Calculated properties

La2MnO6 (C2/c)
functional: r2SCAN+U shifted to the HSE06 gap
refractive index n (λ → ∞): 2.23
optical permittivity ε_opt: 4.98
index of refraction at 589 nm: 2.40
long-wavelength birefringence: 0.090
refractive-index anisotropy at 589 nm: 0.224
lowest photon energy with direct absorption coefficient α_dir ≥ 1 μm⁻¹: 2.11 eV

Cs3CuTeS9 (Cmce)
functional: r2SCAN+rVV10
Bader volume averaged over Cs sites: 37.2 Å3
Bader volume averaged over Cu sites: 13.6 Å3
Bader volume averaged over Te sites: 26.3 Å3
Bader volume averaged over S sites: 28.6 Å3

Sr2PdGa7 (P-4m2)
functional: DFT (r2SCAN)
4d-projected local density of states at the Fermi level per eV per strontium atom: 0.28
4d-projected local density of states at the Fermi level per eV per palladium atom: 0.24
4s-projected local density of states at the Fermi level per eV per gallium atom: 0.048
4p-projected local density of states at the Fermi level per eV per gallium atom: 0.26

CsTmMnBr6 (P312)
functional: hybrid DFT (HSE06)
remark: 4f levels left out
calculated smallest valence-to-conduction band separation at the same k-point: 4.95 eV

LiSc2TaN4 (Fmm2)
functional: DFT (r2SCAN)
Ta–N nearest-neighbor distance: 2.00 angstrom
Li–N nearest-neighbor distance: 2.17 angstrom
Sc–N nearest-neighbor distance: 2.18 angstrom

Ba2EuTaO6 (R-3)
functional: DFT (r2SCAN)
Ba 5p electron count per atom (filled states): 5.9
centre of gravity of the occupied Ba 5p states with respect to the top of the valence band: -11.31 eV
Eu 5d electron count per atom (filled states): 1.4
centre of gravity of the occupied Eu 5d states with respect to the top of the valence band: -2.98 eV
Eu 4f electron count per atom (filled states): 6.2
centre of gravity of the occupied Eu 4f states with respect to the top of the valence band: -0.90 eV

Ba3TaAs3O (Pnma)
functional: r2SCAN+rVV10
conduction-band effective mass: 0.90 m_e

Zr3Mn2In3 (P-62m)
functional: DFT (r2SCAN)
λ at the reflectance dip: 420 nm
minimum reflectance of the dip: 46 %

Mg2PtIrO8 (Cmmm), recoil-free γ-ray resonance absorption by iridium-193
functional: DFT (r2SCAN)
isomer shift at Ir nuclei with respect to a metallic Ir absorber: 1.34 mm/s

Co2MnGe (Fm-3m)
functional: DFT (r2SCAN)
3d-projected local density of states at the Fermi level per eV per cobalt atom: 0.31
3d-projected local density of states at the Fermi level per eV per manganese atom: 0.34
4s-projected local density of states at the Fermi level per eV per germanium atom: 0.022
4p-projected local density of states at the Fermi level per eV per germanium atom: 0.16

Ca2MgPd2 (C2/c)
functional: DFT (r2SCAN)
Bader volume averaged over Ca sites: 15.4 Å3
Bader volume averaged over Mg sites: 11.8 Å3
Bader volume averaged over Pd sites: 35.8 Å3

C12H16Cl2N4Ni (P21/c)
functional: r2SCAN+rVV10 shifted to the HSE06 gap
lowest photon energy with direct absorption coefficient α_dir ≥ 1 μm⁻¹: 4.64 eV
calculated onset energy in excess of the band gap Eg: 0.31 eV
lowest photon energy with direct absorption coefficient α_dir ≥ 10 μm⁻¹: 4.97 eV
linear absorption coefficient (direct transitions, 589 nm): 0.00 per μm
ideal PCE at 0.5 μm absorber thickness (direct transitions only): 0.0 %

L10 VRh
functional: DFT (r2SCAN)
interband part of Im ε(ω) at a photon energy of 0.5 eV: 30
interband part of Im ε(ω) at a photon energy of 0.75 eV: 12
interband part of Im ε(ω) at a photon energy of 1 eV: 11
interband part of Im ε(ω) at a photon energy of 1.25 eV: 25
interband part of Im ε(ω) at a photon energy of 1.5 eV: 40
interband part of Im ε(ω) at a photon energy of 2 eV: 47

CaFe2(PO4)2 (C2/c)
functional: r2SCAN+U
net spin moment: 0.31 μB/atom

C22H18Ag4N4O8 (P-1)
functional: r2SCAN+rVV10
C–H nearest-neighbor distance: 1.08 angstrom
C–O nearest-neighbor distance: 1.24 angstrom
C–N nearest-neighbor distance: 1.33 angstrom
first-neighbor distance r(C–C): 1.39 angstrom
Ag–N nearest-neighbor distance: 2.20 angstrom

Ba7SiN6 (Pbcn)
functional: DFT (r2SCAN)
atomic volume: 21.5 Å³/atom

Ba3MnNpS6 (R-3c)
functional: r2SCAN+rVV10
spacing between the uppermost valence band and the next one of like spin: 0.00 eV

Sc3Cu2Au (P-3m1)
functional: DFT (r2SCAN)
Sc 3d electron count per atom (filled states): 1.9
mean energy of the filled scandium 3d states measured from the Fermi level: -2.04 eV
Cu 3d electron count per atom (filled states): 9.7
mean energy of the filled copper 3d states measured from the Fermi level: -3.24 eV
Au 5d electron count per atom (filled states): 9.5
mean energy of the filled gold 5d states measured from the Fermi level: -5.49 eV

Mg18In11 (Cm)
functional: DFT (r2SCAN)
5s-projected local density of states at the Fermi level per eV per indium atom: 0.10
5p-projected local density of states at the Fermi level per eV per indium atom: 0.34

In2HfS3 (P21/m)
functional: r2SCAN+rVV10
DOS(EF) (with SOC): 0.02 per eV per atom

Fr3WH7 (Fmm2)
functional: DFT (r2SCAN)
W spin moment magnitude (with SOC): 0.57 μB

Fe2RuSi (Pmmm)
functional: DFT (r2SCAN)
Vzz at the Ru nucleus: -3.19 ×10²¹ V/m²
EFG asymmetry parameter η at the Ru site: 0.04
magnitude of the Ru quadrupole coupling constant: 35.4 MHz
frequency of the uppermost Ru NQR line: 10.6 MHz
Vzz at the Si nucleus: -2.69 ×10²¹ V/m²
EFG asymmetry parameter η at the Si site: 0.31

LaYZnGa (F-43m)
functional: DFT (r2SCAN)
ε′(633 nm): 1.3
imaginary part of the relative permittivity at 633 nm: 24

AuSc4Se2S (P2/m)
functional: DFT (r2SCAN)
reflectance (λ = 450 nm): 35 %
reflectance (λ = 550 nm): 45 %
reflectance (λ = 633 nm): 45 %
reflectance (λ = 650 nm): 45 %